DFT results

## Ga2Fe3Te3 [#164]
DFT (r2SCAN) results
theoretical density: 6.12 g/cm³
formation energy with respect to competing phases: 70 meV atom⁻¹
atomization energy per atom: 3.50 eV atom⁻¹
N(E_F): 0.46 per eV per atom

## SbAs9Cl26 [#1]
rev-vdW-DF2 results
theoretical density: 2.80 g/cm³
formation energy with respect to competing phases: 31 meV atom⁻¹

## Sn5AuAg2P6 [#164]
DFT (r2SCAN) results
theoretical density: 6.48 g/cm³
formation energy with respect to competing phases: 130 meV atom⁻¹
atomization energy per atom: 3.22 eV atom⁻¹
N(E_F): 0.23 per eV per atom

## TaTlO2F2 [#14]
DFT (r2SCAN) results
theoretical density: 7.44 g/cm³
formation energy with respect to competing phases: 16 meV atom⁻¹
atomization energy per atom: 5.73 eV atom⁻¹

## NbTaLi2O4 [#51]
DFT (r2SCAN) results
theoretical density: 7.68 g/cm³
formation energy with respect to competing phases: -3 meV atom⁻¹
atomization energy per atom: 6.21 eV atom⁻¹

## Ag4Li2Te3 [#164]
r²SCAN+D4 results
theoretical density: 6.44 g/cm³

## AlGaMg2Li4 [#115]
DFT (r2SCAN) results
theoretical density: 2.04 g/cm³
formation energy with respect to competing phases: 18 meV atom⁻¹
atomization energy per atom: 2.21 eV atom⁻¹
N(E_F): 0.29 per eV per atom

## YScTe2 [Pmma]
DFT (r2SCAN) results
theoretical density: 5.82 g/cm³
atomization energy per atom: 4.60 eV atom⁻¹
N(E_F): 0.643 per eV per atom

## Cs3PO4 [#62]
DFT (r2SCAN) results
theoretical density: 4.69 g/cm³
formation energy with respect to competing phases: 7 meV atom⁻¹
atomization energy per atom: 4.44 eV atom⁻¹

## In3O6B [#176]
DFT (r2SCAN) results
theoretical density: 5.83 g/cm³
formation energy with respect to competing phases: 107 meV atom⁻¹
atomization energy per atom: 4.98 eV atom⁻¹

## Cu5Co3GaAlO10 [R3m]
r²SCAN+U results
theoretical density: 6.19 g/cm³
formation energy with respect to competing phases: 8 meV atom⁻¹

## VFe2F6 [#136]
r²SCAN+U results
theoretical density: 4.13 g/cm³
formation energy with respect to competing phases: 2 meV atom⁻¹